Simulation summary

Formula  Case  Theory  Remark  Ground-state intrinsic atomic orbital (IAO) charge on the silicon atom [e]
(001)Si/SiO$_2$ structure (model no. 3)  Si atom (bonded to 1 O at 1.59 Å and 2 Si at 2.30 to 2.32 Å; 0.0 Å from the defect's centre; 1.0 Å into the Si from the interface) at a Si dangling bond (backed by two Si and one O) (charge +1; 1.0 Å into the Si from the interface) in a stack  HSE06 hybrid DFT  one small model of the interface  0.89
4H-SiC(1$\bar{1}$00)/SiO$_2$ interface structure  Si atom (bonded to 1 F at 1.59 Å and 3 C at 1.86 to 1.87 Å; bonded to the added F; 0.3 Å into the 4H-SiC from the interface) at a Si dangling bond (backed by three C) with added F (charge 0; 0.5 Å into the amorphous SiO2 from the interface) in a stack  HSE06 hybrid DFT  one small model of the interface  1.37